L12 Ni3Ge, Sb_Ni center, 4.17% Sb-doped by HISS => density of states within about 0.4 eV of the Fermi level 0.346 states/eV per atom
ilmenite nickel titanium oxide [R-3] by HSE12s (remark: not the ground state) => theoretical widest gap near the Fermi level 4.880 eV, theoretical gap between filled and empty levels 4.880 eV, largest spin moment on one atom 1.798 μB [experiment: ordered moment = 2.2 μB (trigonal, for Ni, 4.2 K)]
La2Sb [P4/nmm], neutral V_La center (5-fold site), La-rich limit, 24-atom supercell by TPSS (remark: doubtful: it includes the strain energy of another functional's geometry) => defect formation energy 2.6 eV
Tl2ZnSnSe4 (100) surface [I-42m], slab thickness = 4.0 Å by PET-OMat-S (machine-learned potential) => surface energy 0.2 J/m²
Ta3Nb5N12 [Pm] by r2SCAN+SOC (remark: doubtful: the cells may differ in a second way, such as a distortion that only some of them made, so their differences needn't come from the stated change) => density of states within about 0.4 eV of the Fermi level 0.218 states/eV per atom
RuCu2Al3 [P4/mmm] by DFT-PBEsol => lowest optical phonon at the zone centre (negative if imaginary) 121.8 cm⁻¹
AgCuZnGeTe4 [I-4] by HISS => density of states within about 0.4 eV of the Fermi level 0.018 states/eV per atom
CdGePAs (010) surface [Cc], slab thickness = 16.5 Å by hybrid DFT (HSE06) => theoretical smallest direct gap 1.577 eV
HfZrS3Se [C2/m], nanosheet, N = 2 layers by WC => ionization potential 6.0 eV
CsCl-type RhIn [Pm-3m] by DFT-PBEsol => density of states within about 0.4 eV of the Fermi level 0.510 states/eV per atom
W2B3 [Imm2] by PET-OMAD-S (machine-learned potential) => volume 10 Å³ per atom
Y6LuGaO [F-43m] by vdW-DF2 (remark: doubtful: it includes the strain energy of another functional's geometry) => energy of formation -0.7 eV per atom
AuGaTe3 (010) surface [P-1], slab thickness = 6.4 Å by mBEEF => electron affinity 4.4 eV
H2MnPCO6 [C2/m], Ge substituting for P, 1 in 4 by DFT-PBEsol => substitution energy 2.8 eV
NbW2Mo3 [Cmmm], (010) surface, 9.5 Å film by r2SCAN+D3(BJ)-ATM => density of states within about 0.2 eV of the Fermi level 1.392 states/eV per atom
HfNb2Sn [P21/m], (010) surface, 7.2 Å film by DFT (r2SCAN) => surface energy 2.1 J/m²
AgInSe2 (silver indium diselenide) [R-3m], Bi_Se center, 1 out of 26 by DFT-PBEsol => density of states within about 0.4 eV of the Fermi level 0.331 states/eV per atom
BaBi5 [Immm] by SevenNet-0 (machine-learned potential) (remark: doubtful: it relaxed to a cell whose proportions differ from the given one's by over 8%) => energy of formation -0.3 eV per atom
VPt4S3Se7 [Cm] by rVV10 => net moment 0.1 μB per atom
Ca2NbNi3As4 [C222], Pb_As center (site 3 of 3), 1 out of 12 by DFT (r2SCAN) => lattice constant a 5.865 Å, lattice constant b 5.904 Å, lattice constant c 10.22 Å, mean distance from the doped site to its 5 nearest neighbours 2.738 Å, change in volume per atom 2.698 %
ZrS2I2 [P-1], nanosheet, N = 3 layers by r2SCAN+D3(BJ) => electron affinity 4.6 eV
NbMoSeTe3 [P3m1], vanadium dopant on a Nb site, 1 out of 4 by hybrid DFT (HSE06) => net spin moment of the cell 2.004 μB, largest spin moment on one atom 1.946 μB
TiMnPtAl (110) surface [F-43m], slab thickness = 8.5 Å by DFT-PBEsol => surface energy 2.3 J/m²
Rh2Al5 [P6_3/mmc] by rev-vdW-DF2 (remark: doubtful: it includes the strain energy of another functional's geometry) => energy of formation -0.7 eV per atom
TaRuRh2 [Cmcm] by rVV10 => density of states within about 0.4 eV of the Fermi level 0.889 states/eV per atom, energy of mixing from TaRh3 and TaRu3 in the P63/mmc structure -5.772 meV/atom
Ga4As3Sb [I-42m], Pb substituting for Ga, 1 in 20 by hybrid DFT (HSE06) => theoretical widest gap near the Fermi level 0.611 eV, theoretical gap between filled and empty levels 0.000 eV [experiment: GaAs0.75Sb0.25 (alloy, F-43m): band gap = 1.08 eV (film, 300 K, photoemission)]
HfSnS4 [C2/c] by rVV10 => mean electron mass 0.68 electron masses
TiNbAlN [P-6m2], neutral Ti interstitial, 32-atom cell, from the pure elements by r2SCAN+SOC (remark: doubtful: it includes the strain energy of another functional's geometry) => defect formation energy 3.9 eV
Ba3O (110) surface [Cmme], slab thickness = 12.0 Å by SevenNet-0 (machine-learned potential) => surface energy 0.1 J/m²
InGaAl4P2As4 [C2/m] by hybrid DFT (HSE06) => theoretical band gap 0.0 eV
PbBi3Fe3TiO12 [P1] by N12-SX (remark: not the ground state) => theoretical widest gap near the Fermi level 2.341 eV, theoretical gap between filled and empty levels 2.341 eV, largest spin moment on one atom 4.050 μB
FeRhSe2 [P-4m2] by PBEsol+DMFT => largest lasting moment of a d shell in the paramagnet 0.758 μB, largest instantaneous moment of a d shell 2.101 μB